Calculated properties

formula  space group  system  functional  remark  result
cubic Li6O(PO4)Br  F-43m  -  r²SCAN  signs depend on the cell's orientation  ions' part of the Pockels coefficient (r41) 1.54 pm/V
double perovskite Ba2TmRuO6  -  at 600 kelvin  r²SCAN  -  frequency below which heat is carried in 100 nm grains (50%) 107 cm-1; frequency below which heat is carried in 100 nm grains (90%) 226 cm-1